Calculated properties

[ωB97M-V//r2SCAN+rVV10] bulk crystalline La2O3 (P-3m1), etch reaction 1/2 La2O3(s) + 3 CH3OH(g) → La(OCH3)3(g) + 1.5 H2O(g) (remark: only r2SCAN+rVV10 has a lab check's verdict): overall reaction energy, normalised to the number of atoms removed = 2.49 eV
[ωB97M-V/C-PCM//B3LYP-D4] aq. H2O2 oxidation of SiH2(GeH3)-GeH3 (Si-Ge bond, SiGe cluster model), stepwise oxidative pathway, 1 M etchant, 3 added explicit waters (remark: this method missed its lab check; the change with temperature is unreliable; ωB97M-V's barriers for Ge and SiGe are far above those from measured etch rates): base-10 logarithm of the per-bond Eyring rate in s⁻¹ at 80 °C and an etchant concentration of 1 mol L⁻¹ = -9.0
[HSE06 ΔSCF on r2SCAN+rVV10 geometries] amorphous SiO2 with 4.1 OH per nm², Si atom (in a molecule with no bond to the surface; bonded to 2 N and 2 C) of intact adsorbed SiMe2(NMe2)2, coverage 0.69 per nm² (remark: its lab check passed, but had no case like this; one small patch, and a learned potential made the glass; the surface is metastable, as it has a lower form): Si 2p3/2 BE (vs. E_vac of the adsorbate-free surface, one-point calibration to experiment) = 106.91 eV, XPS chemical shift of Si 2p3/2 from the substrate component = -2.00 eV
[ωB97M-V/C-PCM//B3LYP-D4] aqueous cleavage of the Ge-Ge bond of GeH2(GeH3)-GeH3 (a cluster model of germanium) by acid hydrolysis with H3O⁺, microsolvated by 3 additional H2O, c(etchant) = 1 mol/L, direct path without an adduct (remark: this method missed its lab check; the change with temperature is unreliable; ωB97M-V's barriers for Ge and SiGe are far above those from measured etch rates): base-10 logarithm of the per-bond Eyring rate in s⁻¹ at 80 °C and an etchant concentration of 1 mol L⁻¹ = -19.1, base-10 logarithm of the per-bond Eyring rate in s⁻¹ at 160 °C and an etchant concentration of 1 mol L⁻¹ = -14.9
[r2SCAN ΔSCF] In2O3 in the amorphous phase, O atom (neighbours In at 2.15 Å (which has 5 O), In at 2.17 Å (5 O), In at 2.25 Å (5 O), In at 2.37 Å (6 O); 3.68 Å from the defect) at an O vacancy holding one H (charge -1; as H on metal; the missing O was bonded to 3 In; nearest metals In at 2.1 Å, In at 2.4 Å, In at 2.5 Å, In at 3.2 Å and In at 3.6 Å) (remark: not checked against measurements; a learned potential made the glass; it may ionize in a larger cell; metals trap two of the electrons, and in HSE06 such forms are almost never as stable as charge +1; includes a lasting rearrangement of the glass; without the cell's charged background, about 0.2 eV higher per unit of positive charge): O 1s chemical shift in binding energy, referenced to the average of all O sites in the defect-free film = -0.39 eV
[scalar-relativistic LDA] Sr + Mo system (two neutral atoms in free space), lowest-lying state found, central collision (b = 0), energy in the centre-of-mass frame (remark: not checked against measurements): distance of closest approach r_0 at E = 1 eV = 2.001 angstrom, distance of closest approach r_0 at E = 3 eV = 1.840 angstrom, distance of closest approach r_0 at E = 10 eV = 1.635 angstrom, distance of closest approach r_0 at E = 30 eV = 1.417 angstrom, distance of closest approach r_0 at E = 100 eV = 1.147 angstrom, distance of closest approach r_0 at E = 300 eV = 0.905 angstrom
[PBEsol (partly with r2SCAN force constants) + T-matrix and Boltzmann transport] wurtzite GaN (P63mc), Na on Ga's site, charge -2, no free-carrier scattering, 1e20 defects/cm³ (remark: the same calculation in r2SCAN missed its lab check on dopants that give free carriers): mean phonon-defect scattering rate at 1 THz (mass perturbation only) = 0.021 ns⁻¹, mean phonon-defect scattering rate at 1.5 THz (mass perturbation only) = 0.10 ns⁻¹, mean phonon-defect scattering rate at 2 THz (mass perturbation only) = 0.32 ns⁻¹, mean phonon-defect scattering rate at 3 THz (mass perturbation only) = 1.6 ns⁻¹, mean phonon-defect scattering rate at 4 THz (mass perturbation only) = 5.8 ns⁻¹, mean phonon-defect scattering rate at 6 THz (mass perturbation only) = 41 ns⁻¹
[optB88-vdW//rev-vdW-DF2] the reaction Cu(acac)2* → Cu(CH3C(O)CHC(CH2)O)(acac)* + H* on Al-terminated θ-CuAl2(001) precovered with 3.8 CH3 per nm², 1.83 nm² cell, acac: acetylacetonate (remark: the same calculation in rev-vdW-DF2 missed its lab check on clean surfaces' barriers; the surface itself rearranges; it may split as it lands; the search may have missed a lower arrangement of the layer): E_TS − E_IS, with the adsorbed reactant as initial state = 0.95 eV
[r2SCAN+rVV10] Si(001) 2x1 (rest of the surface covered with H), reaction Si2Cl6(g) → Si2Cl5* + Cl* (dissociative adsorption) at the two atoms of one dimer (bare Si and bare Si), 2.36 nm² surface cell (remark: so low a frequency is only rough): lower bound on the magnitude of the unstable-mode frequency at the transition state = 46 cm^-1
[ωB97M-V/SMD//B3LYP-D4 with no outer waters] reaction [Ni(H2O)6]²⁺ + C3H3N2⁻ ⇌ [Ni(C3H4N2)(OH)(H2O)4]⁺ + H2O in aqueous solution, ligand, in any protonation state: pyrazole (remark: this method missed its lab check; the method's mean absolute error on like measurements is 8.1 log units): decadic logarithm of the complexation constant at 25 °C = 13.2, standard molar Gibbs energy of reaction at 25 °C = -75.1 kJ mol⁻¹
[r²SCAN] amorphous indium gallium zinc oxide with an atomic ratio of In:Ga:Zn = 5:1:3, O atom (bonded to 2 In and 1 Ga; 3.34 Å from the defect) at an O vacancy (charge 0; the missing O was bonded to 2 In and 2 Zn; nearest metals In at 1.4 Å, Zn at 1.8 Å, Zn at 2.6 Å, In at 2.6 Å and Zn at 3.1 Å) (remark: not checked against measurements; a learned potential made the glass; with the core hole its sign may differ): O 1s binding energy shift in the initial-state approximation, relative to the O mean in the pristine film = 0.11 eV, initial-state ΔBE(O 1s) vs. the same atom without the defect = -0.05 eV
[optB88-vdW//rev-vdW-DF2] Rh(acac)(CO)2 adsorbed on Rh(111) precovered with 23.5 B per nm², 1.57 nm² cell, acac: acetylacetonate (remark: the same calculation in rev-vdW-DF2 missed its lab check on clean surfaces; the surface itself rearranges; the layer has a lower arrangement that the search missed; the search may have missed a lower arrangement of the layer): binding energy to the surface (negative if bound) = -3.65 eV, ΔE_ads relative to the clean surface (positive = weaker adsorption) = -0.38 eV